Simulation summary

HfTi<sub>3</sub>O<sub>8</sub> [P2/m], fluorine substituting for oxygen (site 2 of 4), dopant: F, 12.5% / PBE / net spin moment of the cell 1 μB / largest spin moment on one atom 0.322 μB
cuprous chromite [C2/m], neutral vacant copper site, supercell of 32 atoms / rSCAN / net spin moment of the cell 0.985 μB / largest spin moment on one atom 2.811 μB
potassium monofluorophosphate [Pnma], neutral vacant potassium site (8-fold site), supercell of 28 atoms / r²SCAN+D3(BJ) / net spin moment of the cell 1 μB / largest spin moment on one atom 0.139 μB
In2CTe [R3m], neutral In vacancy (3-fold site), under -1% of biaxial strain in the (0001) plane (on the ordered crystal's own axes), 28-atom cell / PBE+D3(BJ) / net spin moment of the cell 2.927 μB / largest spin moment on one atom 0.385 μB
tetragonal BaTiO3 [P4mm], neutral Ti vacancy, 40-atom cell / r²SCAN+D3(BJ)-ATM / net spin moment of the cell 4 μB / largest spin moment on one atom 0.610 μB
HfZr<sub>2</sub>TiO<sub>8</sub> [I-4], neutral vacant zirconium site (4-fold site), supercell of 24 atoms / r2SCAN / net spin moment of the cell 4 μB / largest spin moment on one atom 0.605 μB
ScGaAl<sub>2</sub>N<sub>4</sub> [Pm], neutral nitrogen self-interstitial, supercell of 32 atoms / r²SCAN+D3(BJ)-ATM / net spin moment of the cell 1 μB / largest spin moment on one atom 0.209 μB
chromium silicon telluride, neutral vacant chromium site in a sheet, supercell of 30 atoms / r2SCAN (remark: doubtful: the moment doesn't fit the electron count, so bands are partly filled on this k-mesh) / net spin moment of the cell 13 μB / largest spin moment on one atom 3.323 μB
defect chalcopyrite cadmium aluminum selenide, gold substituting for cadmium, 1-in-5 replacement / r2SCAN / net spin moment of the cell 0.999 μB / largest spin moment on one atom 0.249 μB
Li3SrGaTe4 [P-43m], Hg substituting for Ga, 1 in 4 / PBE0 (remark: doubtful) / net spin moment of the cell 1 μB
CdZn<sub>2</sub>O<sub>3</sub> [P3m1], neutral vacant zinc site (site 2 of 2), supercell of 24 atoms / PBE+D3(BJ) (remark: doubtful: the moment doesn't fit the electron count, so bands are partly filled on this k-mesh) / net spin moment of the cell 1.75 μB / largest spin moment on one atom 0.361 μB
stishovite (silica) [P4<sub>2</sub>/mnm], neutral vacant silicon site, supercell of 24 atoms / LDA (remark: doubtful: the moment doesn't fit the electron count, so bands are partly filled on this k-mesh) / net spin moment of the cell 2.959 μB / largest spin moment on one atom 0.326 μB
GeSiO<sub>4</sub> [I-4], boron substituting for silicon, 1-in-5 replacement / LDA / net spin moment of the cell 1 μB / largest spin moment on one atom 0.142 μB
lead titanate [Pmm2], nitrogen substituting for oxygen (site 1 of 3), doped at 1 in 18, biaxially strained by +0.75% in the (100) plane / PBE / net spin moment of the cell 0.957 μB / largest spin moment on one atom 0.349 μB
alpha-manganese(II,III) oxide, zinc substituting for manganese (site 1 of 2), dopant: Zn, 8.33% / r2SCAN (remark: not the ground state) / net spin moment of the cell 47 μB / largest spin moment on one atom 4.432 μB
ZB indium arsenide, neutral vacant indium site, supercell of 32 atoms / r2SCAN (remark: doubtful: the moment doesn't fit the electron count, so bands are partly filled on this k-mesh) / net spin moment of the cell 1.889 μB / largest spin moment on one atom 0.163 μB
sodalite-type magnesium oxide, antimony substituting for magnesium, 1-in-12 replacement / PBE / net spin moment of the cell 1 μB / largest spin moment on one atom 0.207 μB
sodium lanthanum titanate [I-42m], niobium substituting for titanium, dopant: Nb, 12.5% / PBE0 (remark: doubtful) / net spin moment of the cell 0.002 μB / largest spin moment on one atom 0.000 μB
NaIO<sub>2</sub>F<sub>2</sub> [Cmcm], lead substituting for sodium, 1-in-4 replacement / PBEsol (remark: doubtful) / net spin moment of the cell 0.334 μB / largest spin moment on one atom 0.070 μB
HfZrSi2O8 [I-4m2], Al substituting for Si (site 1 of 2), 1 in 6 / SCAN (remark: doubtful: the moment doesn't fit the electron count, so bands are partly filled on this k-mesh) / net spin moment of the cell 0.829 μB / largest spin moment on one atom 0.102 μB
3R-silver aluminate, magnesium substituting for aluminum, 1-in-7 replacement / PBE / net spin moment of the cell 1 μB / largest spin moment on one atom 0.073 μB
HZO [P-4m2], nitrogen substituting for oxygen (10-fold site), dopant: N, 12.5% / WC / net spin moment of the cell 1 μB / largest spin moment on one atom 0.540 μB
TaNbO<sub>5</sub> [Pm], nitrogen substituting for oxygen (next to 2 Ta), 1-in-20 replacement / r2SCAN / net spin moment of the cell 1 μB / largest spin moment on one atom 0.628 μB
CsKH<sub>2</sub> [R-3m], barium substituting for cesium, 1-in-7 replacement / HSE06 (remark: doubtful: the k-mesh, or the interpolation on it, may be too coarse) / net spin moment of the cell 0.000 μB / largest spin moment on one atom 0.000 μB